Calculated properties

1. loss of H⁻ from Mo(O)H2 on gas-phase electron attachment to leave neutral Mo(O)H: r²SCAN-D4//ωB97X-D3(BJ) (remark: not checked against measurements) thermochemical threshold E_th(0 K) 2.22 eV
2. amorphous In-Zn oxide (In:Zn = 1:3), O atom (bonded to 1 In and 3 Zn at 1.95 to 2.14 Å), defect-free, quenched sample 4: r2SCAN (remark: such values missed their lab check; a learned potential made the glass) ¹⁷O quadrupolar coupling constant C_Q 3.16 MHz, asymmetry parameter η of the electric field gradient tensor 0.28
3. m-HfO2, V(Hf)–H(i) pair, charge -3, C1 symmetry, atom: the defect's H, with 1 O as neighbours: r2SCAN H...O separation to the closest acceptor toward which the O-H bond is directed 1.82 angstrom, R(O···O) to the nearest acceptor faced by the O–H group 2.74 angstrom, θ(O-H...O) to the closest acceptor in front of the O-H bond 153 deg
4. layered hexagonal Al0.67Sc0.33N held planar, containing substitutional oxygen on 12.5% of anion sites compensated by vacancies on 4.17% of cation sites, stress-free, one quasi-random Al30Sc16N42O6 cell: LDA (remark: not checked against measurements) energy difference from the wurtzite phase, E − E_wurtzite 40.3 meV per formula unit
5. interstitial H in amorphous In-Ga-Zn-O with an In:Ga:Zn atomic ratio of 4:2:3: HSE06 (relaxed in HSE06) (remark: a learned potential made the glass; not checked against measurements; the RPA puts such levels lower in energy; some of its traps are shallow in r2SCAN, and may ionise in a larger cell) sample-to-sample standard deviation of the ε(+1/-1) charge transition level, each charge state at its most stable site 0.24 eV
6. loss of H⁻ from InH2(AsH3) on gas-phase electron attachment to leave neutral InH(AsH3): B2GP-PLYP-D3(BJ)//ωB97X-D3(BJ) (remark: not checked against measurements) thermochemical threshold E_th(0 K) 0.90 eV
7. an isolated pair of neutral Mg and Hf atoms, lowest electronic state found, spin-unrestricted: scalar-relativistic MP2 (remark: unlike r2SCAN's) number of excess majority-spin electrons at a distance of 0.3 Å 0.00, number of excess majority-spin electrons at a distance of 0.6 Å 0.00, number of excess majority-spin electrons at a distance of 1.4 Å 0.00, number of excess majority-spin electrons at a distance of 1.8 Å 0.00, number of excess majority-spin electrons at a distance of 2.2 Å 2
8. clean Si(001)-2×1, reaction NH3(g) → NH2* + H* (dissociative adsorption) at the two atoms of one dimer (bare Ge and bare Ge), 2.36 nm² cell: transition-state theory on HSE06-D3(BJ)//r²SCAN+rVV10 (remark: r2SCAN+rVV10 missed its lab check on barriers; the adsorbed state is at another site) log₁₀ of the first-order rate constant for reaction from the adsorbed state, in s⁻¹, at 400 °C 0.3, log₁₀ of the first-order rate constant for reaction from the adsorbed state, in s⁻¹, at 600 °C 3.1, log₁₀ of the first-order rate constant for reaction from the adsorbed state, in s⁻¹, at 800 °C 4.9, log₁₀ of the first-order rate constant for reaction from the adsorbed state, in s⁻¹, at 1000 °C 6.2
9. bare Ru(0001), reaction HfCp(NMe2)3 → C11H22HfN3* + H* (by C-H scission; HfCp(NMe2)3 = (cyclopentadienyl)tris(dimethylamido)hafnium) at a full inhibitor layer of isopropanol (bound by iPrOH → C3H7O* + ½ H2; 3.8 per nm²), less one molecule per cell,, 1.57 nm² cell, gas at 10 Pa: transition-state theory on rev-vdW-DF2//r²SCAN+rVV10 (remark: not checked against measurements; an unconfirmed saddle; assumes that the H is carried off; the inhibitors move aside, over an unknown barrier; with estimated vibrations) log₁₀ of the net reaction rate per surface site (s⁻¹) at 150 °C, side reactions ignored 0.5, log₁₀ of the net reaction rate per surface site (s⁻¹) at 250 °C, side reactions ignored -0.9, log₁₀ of the net reaction rate per surface site (s⁻¹) at 350 °C, side reactions ignored -1.9
10. amorphous SiO2 with 4.1 OH/nm², reaction O-H* + InMe3 → O-InMe2* + CH4 (InMe3 = trimethylindium), 1.45 nm² cell: optB88-vdW//r²SCAN+rVV10 (remark: r2SCAN+rVV10 missed its lab check on barriers; one patch of a glass that a learned potential made; the slab has a lower form) activation barrier from the adsorbed state 0.14 eV, transition-state energy referenced to the reactants at infinite separation -0.67 eV
11. gaseous HSO2⁻, singlet, anion of: hydridodioxosulfur: ωB97X-D3(BJ) distance from the sulfur centre to a ligand oxygen atom 1.499 angstrom, interatomic distance d(S-H) 1.412 angstrom, H–S–O angle 100 deg, O–S–O angle 114 deg
12. HfSiO4 (I4_1/amd), Sn(Hf) defect, charge 0, atom: O with 1 Si at 1.63 Å, 1 Sn at 2.09 Å and 1 Hf at 2.26 Å, 2.1 Å from the defect: r²SCAN ΔSCF (remark: such values missed their lab check) O 1s core-level binding energy shift from the defect-free crystal 0.14 eV, O 1s BE shift due to initial-state effects, relative to the perfect lattice 0.23 eV, screening contribution to the O 1s binding-energy shift with respect to the pristine crystal -0.09 eV
13. rupture of the silicon–oxygen bond of the low-k organosilicate model compound Si(CH3)3-OSiH3 by HF in an aqueous medium, 3 further explicit waters, etchant at 1 mol/L, associative path: ωB97M-V/SMD//B3LYP-D4 (remark: this method missed its lab check) gas-phase electronic contribution to the activation free energy at 25 °C 82.8 kJ/mol, continuum solvation component of the Gibbs free energy barrier at 25 °C -39.5 kJ/mol, zero-point correction to the Gibbs free energy barrier at 25 °C 9.9 kJ/mol, thermal enthalpy term in the activation free energy at 25 °C -1.0 kJ/mol, entropy term (-TΔS) of the free energy barrier at 25 °C 54.1 kJ/mol
14. CH3C(CH2)NH adsorbed on the Ni/Si termination of NiSi(111): rev-vdW-DF2 net atoms-in-molecules (AIM) charge of the adsorbate -1.82 e, work function change upon adsorption at one adsorbate per 1.16 nm² -0.53 eV, harmonic ν_max of the adsorbate 3428 cm-1
15. interstitial Cl in amorphous In-Ga-Zn oxide (In:Ga:Zn = 1:3:2), charge -1, as a chloride ion, with Cl bonded to Zn at 2.56 Å, In at 2.56 Å, Zn at 2.65 Å, Zn at 2.74 Å: r2SCAN (remark: a learned potential made the glass) highest defect-mode frequency in the harmonic, fixed-host approximation 221 cm-1, Bader effective charge of that Cl -0.66 e
16. F–P bond scission of PF* to F* + P* over the Al/Rh termination of RhAl(110): rev-vdW-DF2 (remark: not checked against measurements) ΔE_r (each adsorbed species calculated separately) -0.07 eV
17. amorphous ternary oxide containing indium and zinc in a mole ratio of 1 to 5, Zn atom (bonded to 4 O at 1.94 to 2.06 Å) (the lower in coupling of 2 such), defect-free, quenched sample 2: HSE06 on r²SCAN geometries (remark: such values missed their lab check; a learned potential made the glass) C_Q(⁶⁷Zn) 15.4 MHz
18. gaseous IrOF2, name: difluorooxoiridium: binary-encounter-Bethe (BEB) theory on Hartree-Fock orbitals with an ωB97M-V threshold (remark: not checked against measurements; Hartree-Fock's electronic state may differ from DFT's) Maxwellian electron-impact ionization rate coefficient at T_e = 2 eV 4.9e-17 m³/s, Maxwellian electron-impact ionization rate coefficient at T_e = 3 eV 5.5e-16 m³/s, Maxwellian electron-impact ionization rate coefficient at T_e = 5 eV 4.9e-15 m³/s, Maxwellian electron-impact ionization rate coefficient at T_e = 10 eV 3.4e-14 m³/s
19. the aqueous equilibrium [Ga(CH3N5)(OH)(H2O)4]²⁺ ⇌ [Ga(CH3N5)(OH)2(H2O)3]⁺ + H⁺, ligand, in any protonation state: 5-aminotetrazolate: LC-ωPBE-D3(BJ)/SMD//B3LYP-D4 with no outer waters and a literature proton hydration energy (remark: the same calculation in ωB97M-V/SMD missed its lab check; the method's mean absolute error on like measurements is 4.1 log units) −log₁₀ K_a (T = 25 °C) 4.0
20. clean Ru(0001) versus NH2/NH3-terminated AlN(0001) (3:1 ratio, all topmost Al atoms capped), initial uptake of bis(ethylcyclopentadienyl)ruthenium after the inhibitor butylphosphonic acid (100 Pa; a full layer wherever it stays), precursor at 10 Pa: transition-state theory on rev-vdW-DF2//r²SCAN+rVV10 (no better than guessing on published processes) (remark: this method missed its lab check on sticking probabilities; first steps on ideal surfaces, not a film's selectivity; this approach missed its lab check on selectivity; uptake on AlN may be too low; uptake on Ru(0001) may be too low) log10 of the ratio of the uptake rate on Ru(0001) to that on AlN at 150 °C -49.5, log10 of the ratio of the uptake rate on Ru(0001) to that on AlN at 250 °C -40.3
21. CuAu-I GaAlAs2, C(As) defect, an ordered alloy, in the growth that favours it most, with chemical potentials relative to the elements of 0 eV for C and -0.86 eV for As: r²SCAN with HSE06 band edges (remark: not checked against measurements) defect formation energy of the -1 charge state for E_F at the valence band edge 2.18 eV, formation energy ΔE_f with the Fermi level at the center of the bandgap 1.26 eV
22. w-Al0.75Sc0.25N with Ca at 6.25% of the metal sites and charge-balancing vacancies at 2.08% of the N sites, stress-free, one quasi-random Al33Sc12Ca3N47 cell, single domain: PBEsol (remark: not checked against measurements) elastic stiffness C11 259 GPa, elastic stiffness C12 133 GPa, elastic stiffness C13 113 GPa, elastic stiffness C33 189 GPa, elastic stiffness C44 91 GPa
23. single Ag adatom on a MoS2 monolayer: r²SCAN+rVV10 shortest distance to an S atom at the transition state of the lowest-barrier hop 2.63 angstrom, adatom height at the transition state of the easiest hop, relative to the clean surface's outermost atom 2.09 angstrom, q_Bader at the saddle point of the easiest hop 0.26 e, abs(m_s) of the adatom from Hirshfeld partitioning, saddle point of the lowest-barrier hop 0.46 μB
24. reaction SiN(C(CH3)(NCH(CH3)2))(CH(CH3)2)* → iPr-amd* + Si* on Ni-terminated δ-Ni2Si(100) (axes b < a < c), iPr-amd: N,N'-diisopropylacetamidinate: rev-vdW-DF2 nitrogen-silicon distance in the activated complex (bond being broken) 2.74 angstrom, imaginary frequency of the transition state (magnitude, rigid slab) 43 cm-1, net adsorbate charge at the transition state from Bader analysis -0.06 e, zero-point energy correction to the forward activation energy -0.05 eV
25. polar orthorhombic ZrO2 (space group 29) with cation-site Sc at 6.25% and compensating O vacancies on 1.56% of the O sublattice, (001) film at 0% biaxial strain, one quasi-random Zr30Sc2O63 cell, uniform polarization reversal with oxygen crossing the cation planes, through Pbcm: r²SCAN+rVV10 average relative displacement of anions and cations on polarization reversal 0.710 angstrom, path-averaged dynamical charge of the anion -2.01 e
26. gas-phase dissociative electron attachment e⁻ + GaMe2(NH2) → GaMe2⁻ + NH2: PBE0-D3(BJ)//ωB97X-D3(BJ) (remark: not checked against measurements) thermochemical threshold E_th(0 K) 2.97 eV
27. clean hexagonal La2O3(0001), surface O atom (bonded to 3 La, and to Mo of the adsorbate; 0.1 Å below the adsorbate-free surface's top heavy atom) beside the adsorbed product of the step MoO2Cl2 → MoO2Cl* + Cl*, coverage 0.83 per nm²: PBEsol ΔSCF on r²SCAN+rVV10 geometries (remark: its lab check passed, but had no case like this; the substrate's O line converged slowly; the product may have lower forms; a little less sure, as it converged slowly) O 1s CLS relative to the substrate component 0.33 eV
28. wurtzite GaN (P63mc), Si on Ga's site next to a vacancy of Ga, charge -2, atom: N with 1 Si at 1.69 Å and 2 Ga at 1.89 to 1.90 Å, 1.7 Å from the defect: r²SCAN ΔSCF (remark: such values missed their lab check) N 1s core-level binding energy shift from the defect-free crystal -1.50 eV, N 1s BE shift due to initial-state effects, relative to the perfect lattice -1.79 eV, screening contribution to the N 1s binding-energy shift with respect to the pristine crystal 0.29 eV
29. gaseous Ti(OiPr)4: PBE0-D3(BJ) magnitude of the dipole moment 1.73 D, highest occupied molecular orbital eigenvalue, ε_HOMO -7.33 eV, calculated energy difference between the LUMO and the HOMO 6.83 eV, zero-point vibrational correction 1031.8 kJ/mol, S°_298 687 J/(mol K), harmonic frequency of the strongest IR band 1175 cm-1
30. Rh (Fm-3m), S on Rh's site at the 1/2⟨110⟩ 60° dislocation, Burgers vector 1/2⟨110⟩, line along ⟨110⟩, glide plane (111), one defect per 8.0 Å of line: RPBE on PBEsol geometries (remark: the same calculation in r2SCAN missed its lab check in other metals) binding energy to the dislocation (positive = attractive) 0.74 eV
31. solution-phase process H2O + [Ga(OH)3(NH2)]⁻ → NH3 + [Ga(OH)4]⁻ (solvent: water), undissociated molecules at 1 mol/L in pure water, no explicit solvent: r²SCAN-D4/SMD//B3LYP-D4 (remark: checked against only a few measurements) free energy of reaction ΔG_r (T = 25 °C) -52.5 kJ/mol
32. loss of one H atom from adsorbed SiHCH3 to the Co/Si-terminated CoSi2(110) surface, leaving SiCH3* and H*: harmonic transition-state theory on optB88-vdW//rev-vdW-DF2 (remark: the same calculation in rev-vdW-DF2 missed its lab check on barriers) log10 of the forward rate constant in s⁻¹ at 200 °C 11.9, log10 of the forward rate constant in s⁻¹ at 300 °C 12.1, log10 of the forward rate constant in s⁻¹ at 400 °C 12.3, 300 °C reverse rate constant per site at unit coverages, log10(k/s⁻¹) 9.5